## Ge2Rh2Sm in I4/mmm, no. 139
DFT (PBEsol) results
enthalpy of formation: -0.9 eV per atom

## GeSe10Sn4 in C2/m, no. 12
SevenNet-l3i5 (machine-learned potential) results
remark: doubtful: it includes the strain energy of another functional's geometry
enthalpy of formation: -0.3 eV per atom

## Co3Fe8MnNi4 in P4mm, no. 99
hybrid DFT (HSE06) results
remark: doubtful: it includes the strain energy of another functional's geometry
enthalpy of formation: 0.0 eV per atom

## Ti6PdSb in Pm-3
RPA@r²SCAN results
enthalpy of formation: -0.4 eV per atom

## IrO12RuSr8 in R-3, no. 148
SevenNet-l3i5 (machine-learned potential) results
enthalpy of formation: -2.3 eV per atom

## AgEuFSe in P4/nmm, no. 129
hybrid DFT (HSE06) results
remark: doubtful: it includes the strain energy of another functional's geometry
enthalpy of formation: -2.1 eV per atom

## Sn5As4P in I4/mmm
hybrid DFT (HSE06) results
remark: doubtful: it includes the strain energy of another functional's geometry
enthalpy of formation: 0.0 eV per atom

## GeHfNi in Pnma, no. 62
PET-OMat-S (machine-learned potential) results
enthalpy of formation: -0.7 eV per atom

## Co9MoTa2 in P-3m1, no. 164
DFT (r2SCAN) results
enthalpy of formation: 0.0 eV per atom

## Al2C2Hf3Nb in P3m1, no. 156
optB88-vdW results
remark: doubtful: it includes the strain energy of another functional's geometry
enthalpy of formation: -0.8 eV per atom

## BaCaInZn in F-43m, no. 216
DFT (PBEsol) results
enthalpy of formation: -0.3 eV per atom

## Cu2MnRh5 in I4/mmm, no. 139
PET-OMat-S (machine-learned potential) results
enthalpy of formation: 0.0 eV per atom

## Ca2Cu4GeSi in P-3m1, no. 164
PBEsol+D3 results
remark: doubtful: it includes the strain energy of another functional's geometry
enthalpy of formation: -0.3 eV per atom

## C3N4Nb7 in P-6m2, no. 187
r²SCAN+rVV10 results
enthalpy of formation: -1.0 eV per atom

## Cu3In4Mn in I4/mmm, no. 139
DFT (r2SCAN) results
remark: doubtful
enthalpy of formation: 0.1 eV per atom

## AgInTe3Zn in Cm, no. 8
vdW-DF3-opt1 results
remark: doubtful: it includes the strain energy of another functional's geometry
enthalpy of formation: -0.3 eV per atom

## Ba3O8Sr in Fmmm, no. 69
SevenNet-l3i5 (machine-learned potential) results
enthalpy of formation: -1.8 eV per atom

## Al5Co2 in P6_3/mmc, no. 194
DFT (LDA) results
remark: doubtful: it includes the strain energy of another functional's geometry
enthalpy of formation: -0.5 eV per atom
observed: formation enthalpy -294 kJ/mol (ε)

## BiSb5Se9 in Cm, no. 8
r²SCAN+D3(BJ) results
enthalpy of formation: -0.3 eV per atom

## SrGa2Te4 in Cccm
vdW-DF3-opt2 results
enthalpy of formation: -0.7 eV per atom

## AgCu4 in P4/mmm
DFT (PBEsol) results
enthalpy of formation: 0.1 eV per atom

## GeS3Sn in P2_1/c, no. 14
r²SCAN+rVV10 results
enthalpy of formation: -0.5 eV per atom

## Ti2MnSeS5 in Cm
hybrid DFT (HSE06) results
remark: doubtful: it includes the strain energy of another functional's geometry
enthalpy of formation: -1.1 eV per atom

## Zr5Pt3 in P-4m2
SevenNet-0 (machine-learned potential) results
enthalpy of formation: -0.6 eV per atom

## Sr4GaBi in C2/c
hybrid DFT (HSE06) results
remark: doubtful: it includes the strain energy of another functional's geometry
enthalpy of formation: -0.5 eV per atom

## AsN2SZr4 in P-6m2, no. 187
DFT (LDA) results
remark: doubtful: it includes the strain energy of another functional's geometry
enthalpy of formation: -1.9 eV per atom

## C54 titanium digermanide
PET-OMat-S (machine-learned potential) results
enthalpy of formation: -0.4 eV per atom

## RuBiAs in P21/c
rev-vdW-DF2 results
remark: doubtful: it includes the strain energy of another functional's geometry
enthalpy of formation: 0.0 eV per atom

## Pt5Ta in Cmmm, no. 65
r²SCAN+SOC results
remark: doubtful: it includes the strain energy of another functional's geometry
enthalpy of formation: -0.5 eV per atom

## Sc2Zn in Pnma, no. 62
DFT (r2SCAN) results
enthalpy of formation: -0.3 eV per atom

## Hf6ZrNbN8 in P3m1
DFT (r2SCAN) results
enthalpy of formation: -1.9 eV per atom

## HfNi8 in I4/mmm, no. 139
DFT (PBEsol) results
enthalpy of formation: -0.2 eV per atom